- Mg5Pd [P4/mmm, no. 123], (101) surface plane, film 12.4 angstroms in thickness: DFT (PBEsol) calculated band gap 0.0 eV